First-principles data

According to r2SCAN meta-GGA, wurtzite AlP(10-10) (space group P6_3mc, #186) (thickness t = 16.7 Å) has a γ_surf of 0.9 J m⁻².
According to PBE+D3(BJ), Zn5MgO6(10-10) (space group P31m, #157) (thickness t = 9.9 Å) has a calculated min. direct gap of 1.542 eV.
According to HSE06@PBE, SrI2(100) (space group Pnma, #62) (thickness t = 6.3 Å) has a calculated energy band gap of 4.9 eV.
According to HSEsol, the (11-20) surface of Al2AsSb (space group P3m1) (6.3 Å film) has an ionization energy of 5.6 eV.